B20 GaPd, Al_{Ga} defect, 1 in every 16 substituted | HSE06 | DOS within ~0.4 eV of E_F: 0.242 states/eV per atom
MnWB4 [P21/m] | r2SCAN | average distance from Mn to its 10 nearest neighbors: 2.320 angstrom | average distance from W to its 10 nearest neighbors: 2.317 angstrom
SnSrF₆ [Fm3̄m, #225] | PBEsol+D3(BJ) | formation energy per atom: -3.0 eV/atom
Ru₂Ti₃(110) surface [P4/mmm, #123], film 4.3 angstroms in thickness | r2SCAN+D3(BJ)-ATM | work function φ: 4.2 eV